Computed values

monoclinic As3 Ge4 P5 (Cm, monoclinic) / r²SCAN+rVV10, averaged at 300 K / average hole effective mass: 0.93 m_0
tetragonal Cs2AgPdCl5 (cesium silver palladium chloride) (P4/mmm, tetragonal) / a calculation of effective masses (r²SCAN on HSE06's structure, without spin-orbit coupling) / average hole effective mass: 1.33 m_0 / m*_DOS,e: 0.51 m_0 / electron effective mass in the lightest direction: 0.50 m_0 / m*e along the heaviest axis: 0.58 m_0 / energy separation to the next conduction band at the CBM: 3.65 eV / valence-band DOS effective mass: 3.32 m_0
AgHCO3 (P-1) / r²SCAN+D4, averaged at 300 K / average hole effective mass: 1.92 m_0
tetragonal MgHg2MnTe4 (magnesium mercury manganese telluride) (I-42m, tetragonal) / r²SCAN+rVV10, averaged at 300 K / average hole effective mass: 0.76 m_0
orthorhombic Ga1 P1 Si2 (Pmm2, orthorhombic) / r²SCAN, averaged at 300 K / average hole effective mass: 0.39 m_0
cubic O20 Sb12 Ti1 (I23, cubic) / r²SCAN, averaged at 300 K / average hole effective mass: 1.68 m_0
rhombohedral Ge2 Mg1 O6 Zn1 (R3, rhombohedral) / a calculation of effective masses (r²SCAN on HSE06's structure, without spin-orbit coupling) / average hole effective mass: 3.20 m_0 / m*_DOS,e: 0.31 m_0 / electron effective mass in the lightest direction: 0.30 m_0 / m*e along the heaviest axis: 0.33 m_0 / energy separation to the next conduction band at the CBM: 3.66 eV / valence-band DOS effective mass: 6.92 m_0
triclinic As2 Cd1 Ge1 K1 (P-1, triclinic) / r²SCAN+rVV10, averaged at 300 K / average hole effective mass: 0.90 m_0
T2-MgAl2C2 / r²SCAN+rVV10, averaged at 300 K / average hole effective mass: 0.64 m_0
cubic Sr2YPaO6 (strontium yttrium protactinium oxide) (Fm-3m, cubic) / r²SCAN, averaged at 300 K / average hole effective mass: 1.01 m_0
CaGaBr3 (R3c) / r²SCAN, averaged at 300 K / average hole effective mass: 1.66 m_0
cubic Mg1 O6 Pb2 Te1 (Fm-3m, cubic) / r²SCAN, averaged at 300 K / average hole effective mass: 1.09 m_0
Cd2SeS (Pmc21) / a calculation of effective masses (r²SCAN on HSE06's structure, without spin-orbit coupling) / average hole effective mass: 1.02 m_0 / m*_DOS,e: 0.13 m_0 / electron effective mass in the lightest direction: 0.13 m_0 / m*e along the heaviest axis: 0.14 m_0 / energy separation to the next conduction band at the CBM: 1.55 eV / valence-band DOS effective mass: 1.25 m_0
cubic Ra2LuTaO6 (radium lutetium tantalum oxide) (Fm-3m, cubic) / a calculation of effective masses (r²SCAN on HSE06's structure, without spin-orbit coupling) / average hole effective mass: 2.15 m_0 / m*_DOS,e: 5.09 m_0 / electron effective mass in the lightest direction: 0.69 m_0 / m*e along the heaviest axis: 0.69 m_0 / energy separation to the next conduction band at the CBM: 1.16 eV / valence-band DOS effective mass: 5.97 m_0
ZrS2 (P-3m1) / a calculation of effective masses (r²SCAN on HSE06+D3's structure, without spin-orbit coupling) / average hole effective mass: 0.65 m_0 / m*_DOS,e: 1.88 m_0 / electron effective mass in the lightest direction: 0.52 m_0 / m*e along the heaviest axis: 1.64 m_0 / energy separation to the next conduction band at the CBM: 2.59 eV / valence-band DOS effective mass: 1.51 m_0
orthorhombic Cs2P3 (cesium phosphide) (Fmmm, orthorhombic) / r²SCAN, averaged at 300 K / average hole effective mass: 1.008 m_0